Simulation summary

1. clean (100)-oriented TiN surface, reaction Mo(cht)(CO)3 → Mo(cht)(CO)2* + CO* (and then CO leaves to the gas; Mo(cht)(CO)3 = tricarbonyl(cycloheptatriene)molybdenum) at a full inhibitor layer of ethanol (bound by EtOH → C2H5O* + ½ H2; 6.7 per nm²), less one molecule per cell,, 1.78 nm² cell: r2SCAN+rVV10 (remark: not checked against measurements; from a constrained structure, not a true saddle) saddle-point energy relative to the isolated reactants 1.03 eV, activation barrier from the adsorbed state 1.71 eV, inhibitor-induced shift in transition-state energy (inhibited minus uninhibited surface, each at its best site) 2.09 eV
2. clean Cu(100) surface, reaction [C4H9S]* + MoCl5 → Cl* + [C4H9S]MoCl4 at a full inhibitor layer of butanethiol (bound by BuSH → C4H9S* + ½ H2; 5.9 per nm²), less one molecule per cell,, 1.01 nm² cell: rev-vdW-DF2//r2SCAN+rVV10 (remark: not checked against measurements; the reference layer relaxed to a lower form; the top may be a constrained point on the way into the layer) saddle-point energy relative to the isolated reactants -0.97 eV
3. amorphous HfO2 surface bearing 6.7 OH groups per nm², reaction HfCl4 → HfCl3* + Cl* at a full inhibitor layer of HCOOH (bound by HCOOH + OH* → CHO2* + H2O; 6.7 per nm²), 1.19 nm² cell: HSE06-D3(BJ)//r2SCAN+rVV10 (remark: not checked against measurements; from a constrained structure, not a true saddle; one patch of a glass that a learned potential made; other bonds change too) saddle-point energy relative to the isolated reactants 0.54 eV, activation barrier from the adsorbed state 1.88 eV, inhibitor-induced shift in transition-state energy (inhibited minus uninhibited surface, each at its best site) 2.91 eV
4. clean W(110) surface, reaction [C4H10Si]H* + Hf(NMe2)4 → [C4H10Si]Hf(NMe2)3* + HNMe2 (Hf(NMe2)4 = tetrakis(dimethylamido)hafnium) at a full inhibitor layer of butylsilane (bound by SiH3(nBu) → SiC4H11* + ½ H2; 4.7 per nm²), 1.48 nm² cell: rev-vdW-DF2//r2SCAN+rVV10 (remark: not checked against measurements; from a constrained structure, not a true saddle) saddle-point energy relative to the isolated reactants 4.68 eV, activation barrier from the adsorbed state 5.22 eV
5. clean Ru(0001) surface, reaction Ru(tmm)(CO)3 → C7H5O3Ru* + H* (by C-H scission; Ru(tmm)(CO)3 = tricarbonyl(trimethylenemethane)ruthenium) at a full inhibitor layer of 1-hexene (bound by BuCHCH2 → C6H11* + ½ H2; 4.4 per nm²), 1.57 nm² cell: rev-vdW-DF2//r2SCAN+rVV10 (remark: not checked against measurements; an unconfirmed saddle; the inhibitors move aside, over an unknown barrier) saddle-point energy relative to the isolated reactants 1.85 eV, activation barrier from the adsorbed state 2.28 eV, inhibitor-induced shift in transition-state energy (inhibited minus uninhibited surface, each at its best site) 4.88 eV